{"compound": "InAl4P5", "space_group": "I-4", "method": "DFT (LDA)", "remark": "doubtful", "electron band mass [mₑ]": 0.32}
{"compound": "Mo2 O8 Pb1 Sr1", "space_group": "I4̄", "method": "DFT-PBEsol", "electron band mass [mₑ]": 1.67}